Cr1 La2 Sc1 Se6 [P21/c] was studied in DFT (r2SCAN), where its computed band gap Eg equals 0.76 eV.

Ba1 Na1 O4 Pa1 [Imma] was studied in DFT (r2SCAN), where its shortest Pa–O distance equals 2.05 Å, its shortest Na–O distance equals 2.46 Å and its shortest Ba–O distance equals 2.50 Å.